1. H interstitial in amorphous In-Ga-Zn-O (In:Ga:Zn = 1:3:6), averaged over sites: r2SCAN meta-GGA (remark: a learned potential made the glass; not checked against measurements; the RPA puts such levels lower in energy) (+1/-1) transition level below the conduction band minimum (only hydride configurations counted for charge -1) -0.79 eV
2. AlRu [Pm-3m], Ni_Ru at the (112) APB, displacement vector 1/2[11-1], after lateral displacement from the ideal structure: r2SCAN meta-GGA Bader charge of Ni at the site nearest the fault plane -0.84 e, nearest-neighbour distance of Ni at the site closest to the fault plane 2.497 Å, Q_Bader(Ni), far from the fault -1.06 e, distance between Ni and its closest neighboring atom, far from the fault 2.586 Å, defect relaxation volume away from the fault, in the bulk-like region -2.6 Å³
3. CHCHCHCC adsorbed on Ni/Si-terminated NiSi(111): rev-vdW-DF2 minimum adsorbate–surface C–Si distance 1.85 Å, minimum adsorbate–surface C–Ni distance 2.11 Å, maximum C-C bond length within the adsorbate 1.46 Å, longest intra-adsorbate C-H bond length 1.10 Å
4. substitutional N at the O site in low-density amorphous InGaZnO4 (ρ = 5.24 g/cm³), original O-site coordination: 1 Zn + 2 In at 2.00, 2.04 and 2.05 Å, respectively: DD-PBE0 (remark: a learned potential made the glass; not checked against measurements, and a related check on crystals missed; one site in one model) trap depth Ec − Et (-1/+1) 1.17 eV, trap level Et − Ev (-1/+1) 2.50 eV
5. reactant complex in the gas-phase reaction of MoO2Br2 with C6H5OH to give MoO(OC6H5)(OH)Br2, singlet; second reactant: a molecular model of a phenolic hydroxyl; surface modeled: an oxidised carbon mask, or a resist: ωB97M-V//ωB97X-D3(BJ) (remark: not checked against measurements) enthalpy at 298 K with respect to the infinitely separated reactants -30.6 kJ/mol
6. gaseous C2F5CN⁻, doublet, much stretched, anion of: pentafluoropropionitrile: ωB97X-D3(BJ) zero-point vibrational energy (ZPVE) 0.865 eV
7. reaction Al(N(CH3)2)2* → Al(N(CH3)2)* + N(CH3)2* on Al-terminated Al3Ta(110): harmonic transition-state theory on RPBE//rev-vdW-DF2 log₁₀ of the forward rate constant kf (s⁻¹) at 200 °C 2.5, log₁₀ of the forward rate constant kf (s⁻¹) at 300 °C 4.4, log₁₀ of the forward rate constant kf (s⁻¹) at 400 °C 5.7, common logarithm of the rate constant of the back reaction in s⁻¹ per site, at 300 °C and unit coverages 9.0
8. gas-phase reaction CH3Cl → CH2Cl + H: PBE0-D3(BJ) BDE_298 399.3 kJ/mol, entropy change of the reaction at 298 K and 1 bar 127 J/(mol K)